Computed values

- Ir(111)-(2×2) with 0.25 ML of O in fcc sites, surface Ir atom (bonded to 9 Ir, and to I and Hf of the adsorbate; 1.2 Å below the adsorbate-free surface's top heavy atom) beside reacted HfI4 (split into HfI3 (on Ir and O) and I (on Ir)), adsorbate coverage of 0.98 per nm²: r2SCAN+rVV10 (remark: other products may be lower) smallest bonded Ir–Ir distance 2.69 Å, maximum Ir–Ir bond length 2.76 Å, Ir–I bond length to the adsorbate 2.72 Å, Ir–Hf bond length to the adsorbate 3.50 Å